DFT results

Task: estimate the r2SCAN result for LiNb$_{8}$O$_{10}$ [Pmm2].
Answer: net spin moment 0.0 Bohr magnetons per atom

Q: What does r2SCAN+rVV10 give for C$_{16}$Ca$_{4}$GaHg$_{2}$K [P$\bar{3}$m1]?
A: The net spin moment is 0.0 Bohr magnetons per atom.

Q: What does r2SCAN give for Al$_{2}$GaZr [I4/mmm]?
A: The net spin moment is 0.0 Bohr magnetons per atom.

Task: estimate the r2SCAN result for O$_{2}$Tl$_{2}$Zn [Ibam].
Answer: net spin moment 0.0 Bohr magnetons per atom

Task: estimate the r2SCAN+U result for BO$_{4}$V [I$\bar{4}$].
Answer: net spin moment 0.0 Bohr magnetons per atom

Task: estimate the r2SCAN+U result for Ba$_{4}$F$_{2}$Fe$_{3}$GaLa$_{2}$O$_{12}$ [P4mm].
Answer: net spin moment 0.0 Bohr magnetons per atom

Q: What does r2SCAN give for AgSc2Te4 [R-3m]?
A: The net spin moment is 0.0 Bohr magnetons per atom.

Q: What does HSE06 give for Fe$_{5}$MgO$_{9}$ [P$\bar{1}$]?
A: The net spin moment is 0.0 Bohr magnetons per atom.

Q: What does r2SCAN+rVV10 give for Ge$_{2}$Os [C2/m]?
A: The net spin moment is 0.0 Bohr magnetons per atom.

Task: estimate the r2SCAN result for Hf6Zr3N [Cmc21].
Answer: net spin moment 0.0 Bohr magnetons per atom

Q: What does r2SCAN+rVV10 give for KNa2BiO4 [C2/m]?
A: The net spin moment is 0.0 Bohr magnetons per atom.

Task: estimate the r2SCAN+rVV10 result for Bi2Zn13SnO8F24 [P2/m].
Answer: net spin moment 0.0 Bohr magnetons per atom

Q: What does r2SCAN give for V5B2HS [I4/mcm]?
A: The net spin moment is 0.0 Bohr magnetons per atom.

Task: estimate the HSE06+D3 result for AlAs$_{2}$KLiRb [Cmce].
Answer: net spin moment 0.0 Bohr magnetons per atom

Q: What does r2SCAN give for Zr7WB16 [R-3m]?
A: The net spin moment is 0.0 Bohr magnetons per atom.

Task: estimate the HSE06 result for Bi$_{2}$GeO$_{5}$ [Cmc2$_{1}$].
Answer: net spin moment 0.0 Bohr magnetons per atom

Task: estimate the r2SCAN result for Cu$_{5}$MnSe$_{4}$ [Imma].
Answer: net spin moment 0.4 Bohr magnetons per atom

Task: estimate the r2SCAN result for Cs$_{5}$F$_{26}$O$_{4}$SbTe$_{4}$ [P1].
Answer: net spin moment 0.0 Bohr magnetons per atom

Q: What does r2SCAN give for RuSiTa [Pnma]?
A: The net spin moment is 0.0 Bohr magnetons per atom.

Task: estimate the r2SCAN result for InKN$_{2}$Ni$_{5}$ [P4/mmm].
Answer: net spin moment 0.0 Bohr magnetons per atom

Task: estimate the HSE06 result for MgMnO3 [C2/m].
Answer: net spin moment 0.0 Bohr magnetons per atom

Task: estimate the r2SCAN+rVV10 result for Pb4ZrTiO12 [Cmmm].
Answer: net spin moment 0.0 Bohr magnetons per atom

Task: estimate the OFR2 result for As$_{3}$IrNi$_{3}$Se$_{5}$ [P1].
Answer: net spin moment 0.0 Bohr magnetons per atom

Q: What does HSEsol give for CuNSZr [R$\bar{3}$m]?
A: The net spin moment is 0.0 Bohr magnetons per atom.